Computed values

formula & space group & theory & remark & energy of formation [eV/atom] & experimental value \\
\hline
GaAlN$_2$ & Pmc2$_1$ & r2SCAN & - & -1.18 & - \\
K$_3$W$_4$O$_{12}$ & Im$\bar{3}$m & r2SCAN & - & -2.34 & - \\
ZrTi$_7$N$_8$ & P2/m & AM05 & doubtful: it includes the strain energy of another functional's geometry & -2.04 & - \\
CsNiFeAs$_2$ & I$\bar{4}$m2 & PBE & - & -0.36 & - \\
CuIn$_3$ & R$\bar{3}$m & SevenNet-l3i5 (machine-learned potential) & - & 0.07 & - \\
NbBr5 & I4/m & PBE+D3(BJ) & - & -0.99 & NbBr5 (phase not stated): formation enthalpy = -565 kJ/mol \\
Mn$_3$Cu$_3$AsP$_2$ & P$\bar{6}$2m & PBE & not the ground state & -0.07 & - \\
ZrGeSi$_2$O$_8$ & C2 & MS2 & doubtful: it includes the strain energy of another functional's geometry & -2.52 & - \\
GeSiO$_4$ & P$\bar{3}$m1 & PBE & - & -2.09 & - \\
TiNiSi$_2$ & Pmn2$_1$ & AM05 & - & -0.68 & - \\
antiperovskite Sr3SnO & Pm-3m & optB88-vdW & - & -1.83 & - \\
Y$_2$ScInN$_4$ & R3m & PBE & doubtful: it includes the strain energy of another functional's geometry & -1.22 & - \\
Sr$_2$ZrTiO$_6$ & P4mm & PBEsol & - & -3.29 & - \\
CuGaSe$_2$ & P4/mmm & PBEsol & - & -0.27 & CuGaSe2 (I-42d): formation enthalpy = -316.6 kJ/mol \\
CsSr$_4$ & R$\bar{3}$m & rev-vdW-DF2 & - & 0.06 & - \\
Mg$_7$Mn & Fm$\bar{3}$m & PBE & not the ground state & 0.12 & - \\
GeMoN$_2$F$_4$ & Amm2 & PBE+D3(BJ) & - & -1.44 & - \\
HfGeO4 & P-4m2 & rev-vdW-DF2 & - & -2.56 & - \\
Cu$_2$GeP$_2$Cl$_2$ & Fmm2 & PBE & - & -0.13 & - \\
YSi$_2$TaO$_8$ & I$\bar{4}$ & MACE-MPA-0 (machine-learned potential) & - & -3.05 & - \\
Ca$_3$La$_3$CdPb & R$\bar{3}$m & PBE & - & -0.21 & - \\
η-Cu$_2$In & P6$_3$/mmc & PBE & doubtful: it includes the strain energy of another functional's geometry & 0.13 & formation enthalpy = -24 kJ/mol, or -0.0829 eV/atom (η) \\
HfZrSiO6 & P3m1 & PBEsol & doubtful: it includes the strain energy of another functional's geometry & -2.86 & - \\
VSi$_2$C$_2$Sn & P3m1 & PBEsol & - & 0.57 & - \\